Computed values

Ba2NiRuO6 (Fm-3m) by Meep, on r²SCAN => image contrast of the mask's dense lines 99.8 %, mask-induced best-focus difference between two pitches 12.4 nm
LaPd6Sn4 (P-6m2) by r²SCAN => net magnetic moment μ 0.00 Bohr magnetons per atom
Ag2CrO2 (P-3m1) by r²SCAN+U => ρ_calc 7.61 g/cm3, formation energy ΔEcp relative to the most competing phases 21 meV per atom, N(EF) 0.31 per eV per atom
Ca2InRuO6 (C2/m) by r²SCAN => ΔHf -2.20 eV per atom